Ti2WAl [Fm-3m]; DFT (r2SCAN) (remark: doubtful: the average over energy may be far from the value at the Fermi level itself, and can even change the other way); electronic DOS in a window of about ±0.4 eV centered on the Fermi energy: 0.617 states/eV per atom
B2 IrAl, Mo_{Ir} center, with 6.25% molybdenum; DFT (PBEsol); electronic DOS in a window of about ±0.4 eV centered on the Fermi energy: 0.256 states/eV per atom
Y5TeSe5 [P-1], V_{Y}^{×} center (site 2 of 3), calculated in a cell of 33 atoms; DFT (r2SCAN); electronic DOS in a window of about ±0.4 eV centered on the Fermi energy: 0.300 states/eV per atom
Mo3Cr [P4/mmm]; DFT (PBEsol); electronic DOS in a window of about ±0.4 eV centered on the Fermi energy: 0.752 states/eV per atom
Ba2Pd6BAs [R-3m], C_{B} center, 1/4 substitution; DFT (PBEsol); electronic DOS in a window of about ±0.4 eV centered on the Fermi energy: 0.496 states/eV per atom
BaRh2In9 [P6/mmm], Ag_{Rh} center, 1/4 substitution; r2SCAN+SOC; electronic DOS in a window of about ±0.4 eV centered on the Fermi energy: 0.352 states/eV per atom
Ta2PdSe6 [C2/m]; HSE12s; electronic DOS in a window of about ±0.4 eV centered on the Fermi energy: 0.115 states/eV per atom
WRu6Al5 [Cmmm]; DFT (PBEsol); electronic DOS in a window of about ±0.4 eV centered on the Fermi energy: 0.529 states/eV per atom; modulus of rigidity (Hill average): 123.8 GPa; aggregate Young's modulus Y (VRH): 316.8 GPa; Poisson's ratio from the Hill-averaged bulk and shear moduli: 0.280; polycrystalline longitudinal sound velocity: 6.518 km/s; speed of sound (shear waves, polycrystal): 3.603 km/s
In4Al4S7I [Cm], far pair; hybrid DFT (HSE06); electronic DOS in a window of about ±0.4 eV centered on the Fermi energy: 0.047 states/eV per atom
SrLa2AlO [P2/m], B_{O} center, 1/6 substitution; hybrid DFT (HSE06); electronic DOS in a window of about ±0.4 eV centered on the Fermi energy: 0.370 states/eV per atom
1T-VSe2; DFT (LDA); electronic DOS in a window of about ±0.4 eV centered on the Fermi energy: 0.742 states/eV per atom; degree of spin polarisation around E_F: 7.73 %; max. atomic spin moment m_s: 0.491 Bohr magnetons
NiCo2O4 [Imma], neutral Ni-on-Co antisite (6-fold site), 28-atom cell; DFT (PBEsol) (remark: doubtful); electronic DOS in a window of about ±0.4 eV centered on the Fermi energy: 0.473 states/eV per atom; degree of spin polarisation around E_F: -68.24 %; net magnetic moment of the simulation cell (spin only): 7 Bohr magnetons; max. atomic spin moment m_s: 2.227 Bohr magnetons